Computed values

r2SCAN meta-GGA run on Sc-Cu-In compound Sc₂Cu₂In (P4/mbm, No. 127) finished: electric field gradient Vzz at Sc = -2.24 ×10²¹ V/m², (Vxx − Vyy)/Vzz at the Sc site = 0.94, magnitude of e²qQ/h at the Sc site = 11.9 MHz, highest nuclear quadrupole resonance frequency of scandium = 2.31 MHz, electric field gradient Vzz at Cu = -3.75 ×10²¹ V/m², (Vxx − Vyy)/Vzz at the Cu site = 0.65
r2SCAN meta-GGA run on Ca2Au3In4Si2 (Cmmm) finished: first-neighbor distance r(Au–Si) = 2.39 Å, first-neighbor distance r(Au–In) = 2.81 Å, first-neighbor distance r(Ca–Si) = 3.19 Å